Computed values

formula & case & method & remark & Co 2p3/2 BE (vs. E$_{F}$, one-point calibration to experiment) [eV] \\
\hline
uncovered (111) face of CoSi$_{2}$ with a terminal silicon–cobalt–silicon trilayer & surface Co atom (bonded to 7 Si, and to C of the adsorbate; 0.3 Å below the adsorbate-free surface's top heavy atom) beside reacted W(CO)6 (split into C5O5W (on Co and Si) and CO (on Co)), adsorbed at an areal density of 0.91/nm² & r2SCAN ΔSCF on r2SCAN+rVV10 geometries & its lab check passed, but had no case like this; its calibration, in a metal, may not carry over; other products may be lower & 779.08 \\
bare Co(0001) & surface Co atom (bonded to 9 Co, and to Cl of the adsorbate; 0.1 Å above the adsorbate-free surface's top heavy atom; one of 7 alike) beside the adsorbed product of the step MoOCl4 → MoOCl3* + Cl*, coverage 1.19 per nm² & RPBE ΔSCF on r2SCAN+rVV10 geometries & its lab check passed, but had no case like this; its calibration, in a metal, may not carry over; the product may have lower forms; about the mean of a spin-split line & 778.08 \\